First-principles data

A sheet of CoFCl (P21/m) (1 layer) was studied in r²SCAN (remark: doubtful: it includes the strain energy of another functional's geometry), where its formation energy equals -1.59 eV per atom.